formula; symmetry; system; functional; mean density of states in a window of roughly ±0.2 eV centred on EF [states/eV per atom]; strain-induced change in total energy [meV/atom]; average of the two in-plane principal stresses (tension taken as positive) [GPa]
NbWS4; Cm; +2.4% biaxial strain in the (100) plane, other dimensions held; GFN1-xTB (tight binding); 0.836; 11.36; 3.986